DFT results

cluster of 4 Rh atoms on α-cristobalite SiO2(101) with 4.9 surface F per nm², lowest-energy structure found, unreacted with the surface / HSE06+D3(BJ)//r2SCAN+rVV10 (remark: the same calculation in r2SCAN+rVV10 missed its lab check; rests on an intact structure that is metastable against reacting with the surface) / binding energy per atom against free atoms (positive if bound) 2.06 eV / energy to split into adsorbed clusters of 2 and 2 atoms 3.60 eV